Computed values

Compound; Symmetry; Method; Strongest infrared line [cm-1]; Strongest infrared line's intensity [km/mol]; Total infrared intensity [km/mol]; Highest polar longitudinal frequency [cm-1]
C10H26O6P2Sn; P-1; r2SCAN+rVV10 and r2SCAN; 1166; 1474; 7484; 3129